Calculated properties

Calculations on a germanium-for-oxygen substitution (Ge_O) in Ca₄IrO₆ (space group R3̄c) (substituted fraction x = 1/24) with r2SCAN meta-GGA yield a substitution energy E_sub of 5.62 eV.
Calculations on As substituting for S in SnS2 (space group I41/amd) (1 in 16) with DFT (PBEsol) (remark: doubtful) yield a total spin magnetic moment of the cell of 0.332 Bohr magnetons and a largest local magnetic moment (spin contribution) of 0.080 Bohr magnetons.